DFT results

Calculations on HF adsorbed on hydroxylated bixbyite In2O3(111) with 3.4 × 10¹⁴ bridging OH per cm² (coverage 0.56 per nm², reacted: split into F (on In) and H (on O), 1 F-H bond opened) with r²SCAN+rVV10 (remark: not checked against measurements; other products may be lower) yield an E_ads for reactive adsorption from the gas phase (negative if exothermic) of -1.57 eV.
Calculations on (dimethylamino)trimethylsilane adsorbed on AlN(0001), with NH2 on three in four of the top Al atoms and NH3 on the rest (1.00 nm² cell) with ωB97M-V//r²SCAN+rVV10 (remark: not checked against measurements; the polar slab has an unscreened field) yield a molecular adsorption energy, E(surface + molecule) − E(surface) − E(molecule) of -0.68 eV.
With vdW-DF2, we obtain for WCl5 adsorbed on a bare TiN(100) slab (non-dissociative adsorption, θ = 0.86 nm⁻²) (remark: the same calculation in r2SCAN+rVV10 missed its lab check) an E_slab+ads − E_slab − E_ads,free of -4.46 eV.
With r²SCAN+rVV10, we obtain for the reaction Si-CH3 + H2S → Si-SH + CH4 of one molecule with one Si-CH3 bond in OSG (SiCOH) with two methyl groups per three Si atoms (modeled as Si27C18O45H54) (molecule in place ahead of cleavage of one typical 1.83 Å bond, between the attacked Si center with 3 O and 1 C ligands and a leaving C connected to 3 H and 1 Si at 109, 110 and 113 degrees to that bond) (remark: the glass is a bond-switching model) a distance between the attacked Si and the leaving C of 1.83 Å, a d(Si–S) between the attacked atom and the S from the molecule of 3.84 Å, a S(molecule)–H(transferred) distance of 1.34 Å and a r(leaving C···transferred H) of 4.04 Å.
Calculations on TiO2 in the rutile structure ((100) film at -2% biaxial strain, space group Pnnm, the ideal rutile cell's axes) with PBEsol on r²SCAN+rVV10 geometries (remark: not checked against measurements) yield an average Born effective charge of Ti along the a axis of 6.37 e, a mean Born charge of titanium in the b direction of 5.96 e, an average Born effective charge of Ti along the c axis of 7.64 e, an average Born effective charge of O along the a axis of -3.18 e, a mean Born charge of oxygen in the b direction of -2.98 e and an average Born effective charge of O along the c axis of -3.82 e.
Calculations on Al–O bond cleavage in AlF2(H2O)-OAl(OH)2(H2O) (a cluster model of Al2O3) by OH⁻ in aqueous solution (with 3 extra water molecules treated explicitly, 1 mol L⁻¹ etchant, via hydrolysis) with LC-ωPBE-D3(BJ)/SMD//B3LYP-D4 (remark: this method missed its lab check; the change with temperature is unreliable; the metal has fewer neighbors than in many solids, so may react far more easily than its film; the metal may hold too few waters; ωB97M-V's barriers on metals are below measured ones; forms with a further bridge, which can be much lower, were left out) yield a per-bond log10 TST rate (rate in s⁻¹) for 1 M etchant at T = 80 °C of 10.1.
With r²SCAN, we obtain for an In atom (neighbours O at 2.10, 2.10, 2.13 and 2.14 Å; H at 2.06 Å; nearest metal Zn at 3.05 Å; 2.06 Å from the defect) at interstitial H (charge 0; as H on metal; nearest metals Zn at 1.8 Å, In at 2.1 Å, In at 2.7 Å, Ga at 3.2 Å and In at 3.5 Å) in InGaZnO4 quenched into the amorphous state at 270 K ps⁻¹ (remark: a learned potential made the glass; the structure isn't a minimum in HSE06; this method's Ga and In couplings were 30 to 70% too small in two measured radicals; the isotropic part lacks core polarization; this form is never the stable one in HSE06) a ¹¹⁵In hyperfine tensor average (Axx + Ayy + Azz)/3 of -265 MHz, a ¹¹⁵In hyperfine interaction along the principal axis of weakest coupling of -230 MHz, a middle eigenvalue of the In-115 hyperfine matrix (ordered by magnitude) of -278 MHz and a ¹¹⁵In hyperfine interaction along the principal axis of strongest coupling of -286 MHz.
With B3LYP-D4/C-PCM, we obtain for the first transition state in the aqueous cleavage of the Si-N bond of Si(NHSiH3)(NH2)2-NHSiH3 (a cluster model of silicon nitride) by F⁻ (3 further explicit waters, etchant at 1 mol/L, associative path; at this point: Si-F forms) an internuclear distance of the scissile Si–N bond to the leaving group of 1.779 Å, a magnitude of the imaginary wavenumber of 124 cm⁻¹, a Si···F distance for the bond being formed of 2.215 Å and a ∠(forming bond, bond to LG) of 179 deg.